Simulation summary

We ran r2SCAN on r2SCAN+rVV10 geometries on a surface Mo atom (bonded to 10 Mo, and to P of the adsorbate; 0.1 Å above the adsorbate-free surface's top heavy atom) beside reacted PH3 (split into P (on Mo) and 3 × H (on Mo)) on pristine Mo(110) (coverage 0.89 per nm²) (remark: other products may be lower) and found that its Bader effective charge of molybdenum in the ground state is 0.14 e and its Bader charge of Mo with the core hole (hole charge included) is -0.29 e.